First-principles data

Formula & Symmetry & System & Theory & Remark & Substitutional energy [eV] \\
\hline
Sn$_{2}$SrSe$_{3}$ & P$\bar{3}$m1, no. 164 & As substitutional on Se ($\mathrm{As_{Se}}$) (next to 6 Sn), 1 in 12 & HSE06 & doubtful: it includes the strain energy of another functional's geometry & 1.54 \\
In$_{2}$Pd$_{4}$Mg$_{3}$ & P$\bar{3}$m1, no. 164 & Sn substitutional on In ($\mathrm{Sn_{In}}$), 1 in 8 & rMS-RPBEl & doubtful: it includes the strain energy of another functional's geometry & -0.19 \\
HgGeSb2 & I-42d & Si substituting for Ge, 1 in 10 & PET-MAD-S 1.6 (machine-learned potential) & - & 0.12 \\
CaCu2Si & P63/mmc & Pt substituting for Cu, 1 in 16 & HSE06 & - & -1.39 \\
CaTeO4 & P2/c & Sb substituting for Ca, 1 in 8 & optB88-vdW & doubtful: it includes the strain energy of another functional's geometry & 5.30 \\
C15 TaV2 & Fd-3m & Nb substituting for V, 1 in 16 & MS-PBEl & doubtful: it includes the strain energy of another functional's geometry & 0.41 \\
AlB2-type ScB$_{2}$ & - & K substitutional on Sc ($\mathrm{K_{Sc}}$), 1 in 8 & AM05 & doubtful: it includes the strain energy of another functional's geometry & 7.44 \\
Zr$_{2}$HfAl$_{4}$C$_{6}$ & R3m, no. 160 & In substitutional on Al ($\mathrm{In_{Al}}$) (site 2 of 4), 1 in 16 & r²SCAN & - & 2.27 \\
Ga$_{4}$SrO$_{7}$ & C2/c, no. 15 & Ca substitutional on Ga ($\mathrm{Ca_{Ga}}$) (site 2 of 2), 1 in 8 & PBEsol & - & 0.97 \\
PdZrWSe6 & - & As substituting for Se (site 4 of 6) in a sheet, 1 in 18 & r²SCAN & - & 0.58 \\
L12 Fe3Ga & Pm-3m & Mo substituting for Ga, 1 in 8 & AM05 & doubtful: it includes the strain energy of another functional's geometry & 1.41 \\
layered NbLiO$_{2}$ & - & Re substitutional on Li ($\mathrm{Re_{Li}}$), 1 in 8 & WC & doubtful: it includes the strain energy of another functional's geometry & 9.07 \\
alpha-Pd$_{3}$Nb & - & Ga substitutional on Nb ($\mathrm{Ga_{Nb}}$), 1 in 9 & HSE06 & - & -0.18 \\
chalcopyrite ZnGeAs2 & I-42d & Se substituting for Zn, 1 in 16 & r²SCAN & - & 2.76 \\
RuZr$_{5}$Sb$_{3}$ & P6$_{3}$/mcm, no. 193 & Ge substitutional on Sb ($\mathrm{Ge_{Sb}}$), 1 in 12 & PET-MAD-S 1.6 (machine-learned potential) & - & -0.02 \\
Hf$_{2}$Al$_{2}$Ti$_{2}$C$_{5}$ & R$\bar{3}$m, no. 166 & Si substitutional on C ($\mathrm{Si_{C}}$) (5-fold site), 1 in 15 & GAM & doubtful: it includes the strain energy of another functional's geometry & 0.26 \\